First-principles data

- leonardsenite (MgAlF5·2H2O): r2SCAN+rVV10 computed E_gap 6.81 eV
- Tl2MgNiCl6 [P-3m1, No. 164]: r2SCAN+rVV10 computed E_gap 2.49 eV